Computed values

| Formula | Symmetry | System | Theory | E_vac − E_VBM [eV] |
|---|---|---|---|---|
| CaSn2Te3 | P-3m1 | (11-20) face, 4.5 Å thick film | HSE06 | 5.33 |